Calculated properties

## free-standing (100) slab of monoclinic (P21/c) HfO2 with 6 cation layers, both in-plane lattice parameters strained by -3%, bare faces
r2SCAN+rVV10 results
remark: not checked against measurements
mean d(M–O_2c) at the surface: 1.97 Å
average net atomic charge (Bader) of surface oxygen with 2 cation neighbors: -1.23 e
mean d(M–O_4c) at the surface: 2.19 Å
average net atomic charge (Bader) of surface oxygen with 4 cation neighbors: -1.36 e

## nickel disilicide (NiSi2) [Fm-3m, cubic], (221) slab, outer planes as cut: Si2/Ni/Si2/Ni at depths of 0.0/0.5/0.9/1.4 Å
optB88-vdW//rev-vdW-DF2 results
remark: not checked against measurements; in this method the crystal is unstable against its neighbouring phases
surface energy per unit area (at mid-range chemical potentials): 1.28 J/m^2

## Ru(0001)-(2×2) with 0.25 ML of O in hcp sites, C atom (bonded to 3 H and C; 5.5 Å above the adsorbate-free surface's top heavy atom; one of 3 alike) of intact adsorbed Si(OEt)4, coverage = 0.99/nm2
r2SCAN ΔSCF on r2SCAN+rVV10 geometries results
remark: its lab check passed, but had no case like this; the hole is probably overscreened in this small cell; a charge-transfer final state, so the main line may lie higher
BE(C 1s) relative to the Fermi edge with single-line experimental calibration: 286.38 eV

## germanium telluride (GeTe) [R3m, rhombohedral], polar rhombohedral structure, in tension along [10-10], other stresses relaxed
r2SCAN meta-GGA results
deformation energy ΔE at 1% strain in tension: 0.6 meV atom⁻¹
deformation energy ΔE at 1.75% strain in tension: 1.7 meV atom⁻¹
deformation energy ΔE at 2.1% strain in tension: 2.4 meV atom⁻¹

## Cu [Fm-3m], free-standing 1.99 nm diameter [110] nanowire, 69 atoms per repeat
r2SCAN meta-GGA results
remark: not checked against measurements
excess energy with respect to bulk at 0 K: 0.249 eV/atom
excess energy per unit nominal surface area at 0 K: 1.74 J/m^2

## HZO (HfZrO4) [Pc, monoclinic], oxygen–zirconium divacancy (V_O–V_Zr), polar orthorhombic phase, Hf and Zr in alternate (001) planes, charge -2, on the O site with 2 Zr at 2.04 to 2.16 Å and 1 Hf at 2.13 Å, atom: O with 2 Hf at 2.06 to 2.08 Å and 1 Zr at 2.12 Å, 2.3 Å from the defect
HSE06 ΔSCF on r2SCAN geometries results
remark: such values missed their lab check
ΔE_B(O 1s) relative to the same site in the perfect lattice: -1.18 eV
O 1s core-level shift with respect to the site-averaged pristine bulk value: -0.94 eV

## α-quartz SiO2(0001) with 9.7 Q2 silanols (OH groups) per nm², etch step (*O)Si(OH)3 + HCOOH(g) → *OH + Si(OCHO)(OH)3(g) (HCOOH breaking the last Si-O back bond; once the site has reacted with 1 H2O), in-plane supercell area: 1.44 nm2
ωB97M-V//r2SCAN+rVV10 with a CCSD(T) cluster correction results
remark: r2SCAN+rVV10 missed its lab check on barriers
intrinsic barrier from the adsorbed state: 2.14 eV
transition state energy with respect to the separated reactants: 1.45 eV
energy barrier of the back reaction from the adsorbed products: 1.61 eV

## AlMe2(OiPr) adsorbed on fluorinated α-Al2O3(0001), with 15.3 bridging F per nm², coverage 0.73 per nm², intact
HSE06-D3//r2SCAN+rVV10 results
remark: not checked against measurements; counts from the monomer, though the vapour can be largely dimers
adsorption energy (negative if bound): -0.62 eV

## V–V pair (neutral atoms, isolated), spin-polarized (unrestricted), lowest state found
scalar-relativistic r2SCAN results
mean-square total spin ⟨S²⟩ at a distance of 0.5 Å: 2.01
mean-square total spin ⟨S²⟩ at a distance of 0.6 Å: 0.00
mean-square total spin ⟨S²⟩ at a distance of 0.7 Å: 2.00
mean-square total spin ⟨S²⟩ at a distance of 0.8 Å: 0.00
mean-square total spin ⟨S²⟩ at a distance of 0.9 Å: 0.00
mean-square total spin ⟨S²⟩ at a distance of 1 Å: 0.00

## gas-phase dissociation GeH3(tBu) → GeH2(tBu) + H
CCSD(T)//ωB97X-D3(BJ) results
remark: not checked against measurements
bond dissociation energy D_0: 3.62 eV

## gaseous Fe(triaz)2, triaz: 1,3-diisopropyltriazenido
PBE0-D3(BJ) results
ΔE_T–Q (E_triplet − E_quintet): 36.8 kJ/mol

## scission of surface-bound CH2CO into surface-bound CH2 and CO on Rh(211)
harmonic transition-state theory on optB88-vdW//rev-vdW-DF2 results
remark: the same calculation in rev-vdW-DF2 missed its lab check on barriers
log10(k_1/s⁻¹), forward step, T = 200 °C: 11.4
log10(k_1/s⁻¹), forward step, T = 300 °C: 11.9
log10(k_1/s⁻¹), forward step, T = 400 °C: 12.3
log10 of the reverse rate constant in s⁻¹ at 300 °C, per site at unit coverages: 3.1
log10 γ at 300 °C, γ = reaction probability per gas-surface collision: 0.0